First-principles data

When the initial uptake of tricarbonyl(trimethylenemethane)ruthenium after the inhibitor acetic acid (100 Pa; a full layer wherever it stays) on bare Ru(0001) versus β-Si3N4(0001) with 6.0 OH and 6.0 NH per nm² (precursor at 10 Pa) is calculated with transition-state theory on optB88-vdW//r²SCAN+rVV10 (no better than guessing on published processes) (remark: r2SCAN+rVV10 missed its lab check on sticking probabilities; first steps on ideal surfaces, not a film's selectivity; the limits are for a further step that takes 1 s or no time; the slab has a lower form; this approach missed its lab check on selectivity; uptake on Ru(0001) is rough; uptake on hydroxylated Si3N4 may be too low), the lower limit of log10 of the uptake rate on Ru(0001) over that on hydroxylated Si3N4 (250 °C) is -11.2, the lower limit of log10 of the uptake rate on Ru(0001) over that on hydroxylated Si3N4 (350 °C) is -9.5, the upper limit of log10 of the uptake rate on Ru(0001) over that on hydroxylated Si3N4 (250 °C) is -9.9 and the upper limit of log10 of the uptake rate on Ru(0001) over that on hydroxylated Si3N4 (350 °C) is -7.3.